The Ta interstitial (Ta_i) in 4H-silicon carbide (4H phase, in the +3 charge state) was studied in DFT-PBEsol (remark: from a small supercell, whose images affect the defect strongly), where its Ta–C distance (4th to 5th nearest C atoms) equals 2.31 Å, its Ta–C stretching force constant for the 4th to 5th nearest C atoms equals 4.2 eV/Å², its Ta–Si distance (2nd to 3rd nearest Si atoms) equals 2.41 Å, its bond-stretching force constant between tantalum and each of its 2nd to 3rd closest silicon atoms equals 12.7 eV/Å², its Ta–Si distance (4th to 5th nearest Si atoms) equals 2.49 Å and its Ta–Si stretching force constant for the 4th to 5th nearest Si atoms equals 10.5 eV/Å².